DFT results

DFT-r2SCAN run on Cu2Ga2STe3 in C2, +1% biaxial strain in the (001) plane finished: calculated band gap = 0.7 eV
DFT-PBEsol run on MgHgZnTe3 in Pmm2 finished: calculated band gap = 0.6 eV
HSE06+D3 run on SrCaI4 in P2/m, +2% biaxial strain in the (100) plane, other dimensions held finished: calculated band gap = 4.7 eV
evGW@r²SCAN run on ordered Sc0.5Al0.5N in P3m1, -2.25% uniaxial strain along [11-20], other dimensions held finished: calculated band gap = 4.9 eV
DFT-r2SCAN run on MgPb3SnS5 in R3m, -1.2% uniaxial strain along [0001] finished: calculated band gap = 0.4 eV
DD-RSH-CAM+SOC run on Li2AgBiBr6 in R3, on the lattice of Li2AgBiCl6 finished: calculated band gap = 3.6 eV
DFT-r2SCAN run on Sc3RuGa2Al3 in P-62m finished: calculated band gap = 0.0 eV
DFT-HSE06 run on ZrPt2Ag in P4/mmm finished: calculated band gap = 0.0 eV
DFT-HSE06 run on ordered Pt3Te1.5Se0.5 in R3 finished: calculated band gap = 0.0 eV
DFT-r2SCAN run on Sc3Y2GaN6 in P3m1, on the lattice of Sc3In2GaN6 finished: calculated band gap = 2.3 eV
TASK run on CaP in P-6m2 finished: calculated band gap = 0.9 eV
PBEsol0 run on In2CdF4 in I4/mmm, +3.6% biaxial strain in the (001) plane finished: calculated band gap = 2.1 eV
DFT-r2SCAN run on MgCd2SeTe2 in C2 finished: calculated band gap = 0.9 eV
DFT-r2SCAN run on BaCaLa2Rh in P4/mmm finished: calculated band gap = 0.0 eV
LAK run on BaCoNiSb2 in I-4m2 finished: calculated band gap = 0.0 eV
DSH run on ferroelectric orthorhombic ZrO2, +1% biaxial strain in the (010) plane finished: calculated band gap = 6.5 eV; vs experimental value: unstrained ZrO2 (phase not stated): band gap = 5.8 eV (indirect)